DFT results

KEuFe4As4 [P4/mmm]
functional: r²SCAN
incompressibility: 41 GPa

K2ZrSe3 [C2/c, monoclinic]
functional: PBE
calculated minimum vertical gap between the valence and conduction bands: 1.40 eV

K2Mn2S3 [P21/m, monoclinic]
functional: PBE
net magnetization: 0.00 μ_B/atom

rhodochrosite (manganese carbonate) [R-3c, rhombohedral]
functional: HSE06
HSE06 band gap: 5.36 eV

YSb3F12 [Cm]
functional: HSE06
calculated bandgap energy: 6.10 eV

MgVSi2O6 [R3, rhombohedral]
functional: r2SCAN+U
net magnetization: 0.00 μ_B/atom

Na2TlBi [Fm-3m, cubic], temperature: 300
functional: scattering in proportion to the density of states in r2SCAN with spin-orbit coupling
thermoelectric power of the undoped compound at 300 K, with relaxation time inversely proportional to the density of states: -47 μV K⁻¹

CaPtO3 [Cmcm]
functional: r²SCAN
decomposition energy per O2 released: 2.45 eV per molecule
first-stage gravimetric O2 release capacity: 5.7 %

LiPO2F2 (lithium difluorophosphate) [P42mc, tetragonal]
functional: r²SCAN
calculated bandgap energy: 7.01 eV

LaAc3Fe4O12 [Pm, monoclinic]
functional: HSE06
HSE06 band gap: 3.68 eV

Cu2MnFeS4 [P-421m, tetragonal]
functional: r²SCAN
atomic volume: 18.6 Å³ per atom

K2LiScF6 [P-3m1, trigonal]
functional: r2SCAN0
E_f: -3.61 eV atom⁻¹

Tl2Hg3S4 [C2]
functional: r2SCAN+rVV10
calculated density: 8.07 g/cm3
E_hull (compound itself excluded from the hull): 31 meV per atom
E_coh per atom: 2.42 eV atom⁻¹

Tl2PtF6 [Fm-3m, cubic]
functional: HSE06
calculated minimum vertical gap between the valence and conduction bands: 4.44 eV
calculated density: 6.93 g/cm3
E_hull (compound itself excluded from the hull): -102 meV per atom

CuCoO(AsO4) [C2/c, monoclinic]
functional: r2SCAN+U
calculated density: 4.95 g/cm3

MnFe3CoB5 [P21/m, monoclinic]
functional: r²SCAN
net magnetization: 0.00 μ_B/atom

SnI2F2 [P2/c, monoclinic]
functional: r2SCAN+rVV10
E_f: -1.51 eV atom⁻¹

Cr3Co3SiAs2 [P-62m, hexagonal]
functional: PBE
max. atomic moment: 2.48 μ_B
Js: 0.32 T
magnitude of the spin polarisation P at the Fermi energy: 13 %
magnetic energy difference ΔE = E_other − EFM (lowest-energy other order): -80 meV per magnetic atom

Tl3TaS4 [I-43m, cubic]
functional: DD-r2SCANH with spin-orbit coupling
calculated bandgap energy: 3.08 eV
measured: optical gap 2.6 eV (optical transmittance edge)

Tl2SbAsO6 [P-31c, trigonal]
functional: r²SCAN
atomic volume: 17.5 Å³ per atom

Bi2Th3O6Se3 [P-3m1, trigonal]
functional: r²SCAN
E_f: -2.74 eV atom⁻¹

IrTe6I3 [R-3c, rhombohedral]
functional: r2SCAN+rVV10
net magnetization: 0.00 μ_B/atom

Na3Mo2Br9 [P-62m, hexagonal]
functional: r2SCAN+rVV10
E_f: -1.15 eV atom⁻¹

Mn2V4O13 [P-1, triclinic]
functional: r2SCAN+U
calculated density: 2.44 g/cm3
E_hull (compound itself excluded from the hull): 25 meV per atom